We ran r2SCAN on Ca on Hf's site next to S on O's site in monoclinic HfO2 (P21/c) (in its lowest form at each charge) (remark: its two charges lie on unlike sites or axes; not checked against measurements) and found that its (2+/0) CTL above the VBM is 1.14 eV, its pressure coefficient of the (+2/0) transition level relative to the valence band maximum is 7 meV/GPa and its linear pressure coefficient of E$_{CBM}$ − ε(+2/0) is -1 meV/GPa. When the band of the Zn-C stretch of CH2 bonded to C and Zn (mixed with the bend of OH bonded to Hf and Si; one mode per cell) at the reacting site after the step Hf-O-H* + ZnEt2 → Hf-O-ZnEt* + C2H6 (earlier: HfCl4 binds at O-H and loses Cl as HCl, then H2O replaces the grafted group's Cl with OH, releasing HCl (three times)) on (101) surface of α-cristobalite SiO$_{2}$ with 4.9 Q³ silanols/nm² (1.6 nm² per periodic cell) is calculated with PBEsol (remark: another conformer than in r2SCAN+rVV10; the product may have lower forms), the average bond length for the stretching mode is 1.912 angstrom. We ran r2SCAN on Se$_{O}$ in monoclinic O$_{2}$Zr (net charge +2, at the O lattice position having 3 Zr atoms 2.05 to 2.16 Å away) (remark: such values missed their lab check) and found that its initial-state O 1s BE shift vs. pristine bulk (one atom, 2.3 Å from defect center) is 1.77 eV, its initial-state O 1s BE shift vs. pristine bulk (one atom, 2.4 Å from defect center) is 0.83 eV, its O 1s binding energy shift from the defect-free crystal in the initial-state approximation, for one atom 2.7 Å from the defect centre (lower value of 2 site types at this distance) is 0.54 eV, its initial-state chemical shift of the oxygen 1s binding energy, referenced to the perfect lattice, for the atom with the higher value of 2 distinct kinds lying 2.7 Å from the centre of the defect is 0.68 eV, its O 1s binding energy shift from the defect-free crystal in the initial-state approximation, for one atom 2.8 Å from the defect centre (lower value of 2 site types at this distance) is 0.09 eV and its initial-state chemical shift of the oxygen 1s binding energy, referenced to the perfect lattice, for the atom with the higher value of 2 distinct kinds lying 2.8 Å from the centre of the defect is 0.48 eV. We ran optB88-vdW//rev-vdW-DF2 on Ru(C2H5)Cp(CO)2* → Ru(C2H4)Cp(CO)2* + H* on Ru(10$\bar{1}$5) with 8.9 co-adsorbed CO per nm² (slab cell with a surface area of 1.69 nm²) (remark: the same calculation in rev-vdW-DF2 missed its lab check on clean surfaces' barriers; any barrier to entering the layer is left out) and found that its E$_{TS}$ relative to the gas-phase reactant is -0.87 eV. When gaseous BH2(NMe2) (name: (dimethylamino)borane) is calculated with binary-encounter-Bethe (BEB) theory on G0W0 levels//ωB97X-D3(BJ) (remark: not checked against measurements), the electron-impact total ionization cross section (TICS) at 70 eV is 10.8 Å², the electron-impact total ionization cross section (TICS) at 100 eV is 10.5 Å², the electron-impact total ionization cross section (TICS) at 200 eV is 8.31 Å², the electron-impact total ionization cross section (TICS) at 500 eV is 4.85 Å² and the electron-impact total ionization cross section (TICS) at 1000 eV is 2.93 Å². We ran rev-vdW-DF2 on the reaction cyclo[CH(SiI3)CHCHCHCH]* → (Cp)* + SiI3* on Si-terminated ZrSi2(021) (axes c < a < b) (remark: not checked against measurements) and found that its reaction energy at infinite separation of the adsorbed species is -0.66 eV. We ran RPBE on Mg diffusion within the Σ5 symmetric tilt grain boundary with (310) boundary plane and [001] tilt axis in fcc Rh (remark: the same calculation in r2SCAN missed its lab check) and found that its activation enthalpy of diffusion in the [1$\bar{3}$0] direction, including any defect formation enthalpy is 1.83 eV. We ran binary-encounter-Bethe (BEB) theory on G0W0 levels//ωB97X-D3(BJ) on gaseous GeMe3F (name: fluorotrimethylgermane) (remark: this method missed its lab check) and found that its maximum total electron ionization cross section σ$_{max}$ is 13.7 Å².